Computed values

According to r²SCAN+rVV10, Tl2SiS3 in P-1 has a cell volume per atom of 27.8 Å³ per atom.

At the r²SCAN+U level, CaMnF3 in Pm-3m shows a calculated density of 2.94 g/cc and a decomposition energy (negative if stable) of 601 meV atom⁻¹.